orthorhombic TiNbN2 (space group Pmma, orthorhombic) was studied in MS-B86bl, where its mean atomic volume equals 10.1 Å³ per atom.
orthorhombic Fr2Cs6Te3Se (space group Fmm2, orthorhombic) was studied in GGA-PBEsol, where its average electron effective mass equals 0.30 mₑ.
Within GGA-PBEsol, tetragonal LiCu2BiS4 (space group I-42m, tetragonal) (-1.5% isotropic strain within the (001) plane) is found to have an average DOS within approximately ±0.2 eV of the Fermi level of 0.474 states/eV per atom, an elastic strain energy of 1.519 meV/atom and a direction-averaged in-plane stress σip (positive for tension) of -0.755 GPa.
CaLaPdZn2 (space group C2) was studied in HISS, where its calculated VBM–CBM gap equals 0.00 eV.